Calculated properties

compound, space group, system, method, remark, formation energy [eV per atom], measured
tetragonal H8 N4 Rb1 Sc1, "P4/n, tetragonal", -, DFT-PBEsol, -, -0.6, -
ScYO3, C2/m, -, DFT-PBE, doubtful: it includes the strain energy of another functional's geometry, -3.5, -
cubic Al1 Mo6 Pt1, "Pm-3, cubic", -, DFT-PBEsol, -, -0.2, -
delafossite AuAlO2, "R-3m, rhombohedral", started as R-3m, MACE-MPA-0 (machine-learned potential), -, -2.0, -
HfSTe, R3m, -, SCAN, doubtful: it includes the strain energy of another functional's geometry, -1.2, -
cubic P1 Se3 Y4, "Pm-3m, cubic", -, DFT (LDA), -, -1.9, -
CoAg, Pm-3m, -, DFT-PBE, -, 0.5, -
monoclinic Ge1 Hg1 O3, "C2/m, monoclinic", -, DFT-PBE, doubtful: it includes the strain energy of another functional's geometry, -0.9, -
hexagonal Ag1 K5 S3, "P-62m, hexagonal", -, DFT-PBE, doubtful: it includes the strain energy of another functional's geometry, -0.8, -
Zr4TaC5, I4/mmm, -, MS2, doubtful: it includes the strain energy of another functional's geometry, -0.9, -
orthorhombic Al1 As3 Ga3 P1, "Amm2, orthorhombic", -, DFT-PBEsol, -, -0.4, -
tetragonal In4 Sr1, "I4/mmm, tetragonal", -, DFT-PBE, doubtful: it includes the strain energy of another functional's geometry, -0.3, -
HfMo, Cmmm, -, DFT-r2SCAN, -, 0.1, -
orthorhombic Cr3 Mo1 N2, "Imm2, orthorhombic", -, MACE-MPA-0 (machine-learned potential), -, -0.3, -
rhombohedral Cs1 H6 K1 O6 Pb1, "R3, rhombohedral", -, DFT-r2SCAN, -, -1.3, -
rock-salt HfN, -, -, BLYP, -, -1.6, "formation enthalpy = -88.2 kcal/mol, or -1.91 eV/atom (B1, 298 K)"
tetragonal O2 Si1, "I4/mmm, tetragonal", -, PBE+rVV10L, doubtful: it includes the strain energy of another functional's geometry, -2.8, "O2 Si1 (cristobalite): formation enthalpy = -909.5 kJ/mol, or -3.142 eV/atom (298 K, marked uncertain)"
Pb3Si3N8, Pm, -, optB88-vdW, -, -0.1, -
tetragonal Ag4 Ba1 N2, "I41/amd, tetragonal", -, SCAN, doubtful: it includes the strain energy of another functional's geometry, 0.3, -
tetragonal Ge2 La2 Mg1, "P4/mbm, tetragonal", -, PET-OMat-S (machine-learned potential), -, -0.8, -
CoVN2Cl2, P-6m2, -, MACE-MPA-0 (machine-learned potential), doubtful: it includes the strain energy of another functional's geometry, -0.2, -
orthorhombic Al4 Co6 Ta1 Zr1, "Pmm2, orthorhombic", -, DFT-PBE, -, -0.5, -
tetragonal Ba4 Ca1 O15 Sn5, "P4/mmm, tetragonal", -, DFT-r2SCAN, -, -2.5, -
rhombohedral Hg1 Mg1 S6 Zn4, "R3m, rhombohedral", -, DFT-PBEsol, -, -0.8, -
tetragonal Hf1 O6 Pb2 Ti1, "P4/mmm, tetragonal", -, DFT-PBEsol, -, -2.5, -
rhombohedral Al2 Ga3 N3 P2, "R3m, rhombohedral", -, PET-OMAD-S (machine-learned potential), doubtful: it includes the strain energy of another functional's geometry, -0.4, -
rhombohedral Co1 F8 Na5, "R-3m, rhombohedral", -, PBE+U, -, -2.8, -
orthorhombic Nb1 S8 W3, "Cmcm, orthorhombic", -, PBE+D3(BJ), -, -1.0, -
tetragonal Ir1 Ru2 Ti1, "P4/mmm, tetragonal", -, DFT-r2SCAN, -, -0.2, -
cubic Ge5 N8 Sn1, "F-43m, cubic", -, DFT-PBE, -, 0.1, -
Fe2Al3Si, Fd-3m, -, DFT-PBE, -, -0.4, -
cubic Ge4 Si1 Ta3, "P-43m, cubic", -, PET-MAD-S 1.6 (machine-learned potential), -, 0.9, -